DFT results

[HSE06 hybrid DFT] trigonal Zn2BiKTe4 (space group P-3m1): ΔEf = -0.60 eV/atom
[r²SCAN+rVV10] monoclinic Pt2LaKO6 (space group C2/m): calculated bandgap energy = 1.64 eV
[r²SCAN+rVV10] rhombohedral BiAs3Te6 (space group R-3m): ΔEf = -0.04 eV/atom
[DFT (PBE)] spinel MgIn2O4 (space group Fd-3m): ΔEf = -1.85 eV/atom